Calculated properties

When CH3CHOH adsorbed on Rh(111) already carrying 9.9 CO adsorbates per square nanometre (supercell area of 1.01 nm²) is calculated with RPBE//rev-vdW-DF2 (remark: the same calculation in rev-vdW-DF2 missed its lab check on clean surfaces; includes a transfer of charge that depends on the cell, and is probably overstated; it binds differently on the clean surface), the adsorption energy relative to that on the clean surface (positive = destabilized) is -0.29 eV. When the reaction producing Ga(OH)2(ONH2)(H2O) plus Ga(OH)2(NH2)(H2O) from Ga(OH)2(NHGa(OH)2(H2O))(H2O) and NH2OH in aqueous medium (undissociated solutes at 1 mol L⁻¹ in pure water, no explicit solvent molecules) is calculated with ωB97M-V/C-PCM//B3LYP-D4 (remark: checked against only a few measurements), the reaction free energy at 25 °C is -30.5 kJ mol⁻¹.